DFT results

Task: estimate the r2SCAN meta-GGA result for Ge (Fd-3m) with Sb on 1.56% of the Ge sites (6.8×10²⁰ cm⁻³) (periodic array of neutral dopants, at the undoped r2SCAN lattice) (remark: not checked against measurements; rough, as the carriers share unlike valleys).
Answer: calculated change in the band gap from the dopants' lattice strain alone -0.043 eV

Task: estimate the r2SCAN meta-GGA result for GaAs (F-43m) with Mg on 6.25% of the Ga sites (1.4×10²¹ cm⁻³) (periodic array of neutral dopants, at the undoped r2SCAN lattice) (remark: not checked against measurements).
Answer: calculated change in the band gap from the dopants' lattice strain alone -0.075 eV

Q: What does r2SCAN meta-GGA give for bulk GaAs (F-43m) in which 3.7% of the gallium sites are occupied by carbon (impurity density 8.1×10²⁰ cm⁻³) (periodic array of neutral dopants, at the undoped r2SCAN lattice) (remark: not checked against measurements)?
A: The calculated change in the band gap from the dopants' lattice strain alone is 0.119 eV.